## zincblende CdSe (F-43m), neutral vacancy on the Se sublattice, 32 atoms per supercell
DFT (PBE) results
mean radial displacement of the defect's first coordination shell (positive outward): -0.304 Å
largest displacement magnitude among host-lattice atoms: 0.645 Å

## ordered Hf0.8Zr0.2N (I4/m), neutral vacancy on the N sublattice (next to 5 Hf and 1 Zr), 30 atoms per supercell
DFT (r2SCAN) results
mean radial displacement of the defect's first coordination shell (positive outward): 0.012 Å
largest displacement magnitude among host-lattice atoms: 0.044 Å

## SrAu2O4 (I41/a), neutral vacancy on the Sr sublattice, 28 atoms per supercell
DFT (r2SCAN) results
mean radial displacement of the defect's first coordination shell (positive outward): 0.102 Å
largest displacement magnitude among host-lattice atoms: 0.115 Å

## ordered W0.5Mo0.5SSe (P-6m2), neutral antisite Se on the S sublattice, 24 atoms per supercell
PBE+D3(BJ) results
mean radial displacement of the defect's first coordination shell (positive outward): 0.025 Å
largest displacement magnitude among host-lattice atoms: 0.026 Å